DFT (PBEsol) gives PtNi₃Si₄ (Pm, no. 6) (biaxial ε∥ = -1%, (001) plane) a density of states within about 0.2 eV of the Fermi level of 0.279 states/eV per atom, an energy relative to the unstrained cell of 2.662 meV/atom and a mean in-plane stress, positive in tension of -3.252 GPa.

DFT (r2SCAN) gives LaAgO₂ (R3̄m, no. 166) (+2% uniaxial strain parallel to [0001]) a volume of 19.5 Å³ per atom.